Calculated properties

MgIr7 (Fm-3m, No. 225) | r2SCAN | rigidity modulus 186 GPa | tensile modulus 468 GPa | Poisson ratio (ν) 0.26 | density 19.9 g/cm3 | K 323 GPa | AU 0.37
Au2HfAl (Fm-3m) | r2SCAN | rigidity modulus 23.0 GPa | tensile modulus 65.8 GPa | Poisson ratio (ν) 0.43 | density 14 g/cm3 | K 158 GPa | AU 4.0